At the DFT (r2SCAN) level, B2Ru3Y (20-21) (P6/mmm, #191) shows a surface energy σ of 2.30 J/m2.
According to DFT (r2SCAN), the (021) surface of ZrTi2O (Cmmm) has a surface energy σ of 1.99 J/m2.
According to r²SCAN+rVV10, CaGeSe2 (110) (Pm, #6) has a surface energy σ of 0.43 J/m2.
At the r²SCAN+rVV10 level, GaY2 (111) (Pnma, #62) (remark: perhaps lowered by a distortion) shows a surface energy σ of 1.32 J/m2.
At the DFT (r2SCAN) level, B6GaO18Sr6Y (10-10) (R-3, #148) shows a surface energy σ of 1.10 J/m2.
According to r²SCAN+rVV10, CdCsLaTe3 (041) (Cmcm, #63) has a surface energy σ of 0.37 J/m2.
At the DFT (r2SCAN) level, O10Sr5Ta2 (001) (P21, #4) shows a surface energy σ of 0.87 J/m2.
At the DFT (r2SCAN) level, the (11-21) surface of CaCu5-type LaNi5 (P6/mmm) shows a surface energy σ of 1.81 J/m2.
According to r²SCAN+rVV10, the (10-2) surface of Hg4In5Te (C2/m) has a surface energy σ of 0.45 J/m2.
According to DFT (r2SCAN), the (103) surface of Sc3ZrCu2 (P4/mmm) has a surface energy σ of 1.40 J/m2.
At the r²SCAN+U level, CrO6TbTe (0001) (P-31c, #163) shows a surface energy σ of 1.52 J/m2.
According to DFT (r2SCAN), the (11-21) surface of LaPdSn (P-62m) has a surface energy σ of 0.96 J/m2.
According to DFT (r2SCAN), HgNiTm4 (331) (F-43m, #216) (nonmagnetic calculation) has a surface energy σ of 1.28 J/m2.
At the DFT (r2SCAN) level, Bi2O5S (10-1) (P1, #1) shows a surface energy σ of 0.36 J/m2.
At the r²SCAN+rVV10 level, As6Ca5Sn2 (110) (Pbam, #55) shows a surface energy σ of 0.83 J/m2.
At the r²SCAN+rVV10 level, Au4HgIn3 (101) (Pmm2, #25) shows a surface energy σ of 0.81 J/m2.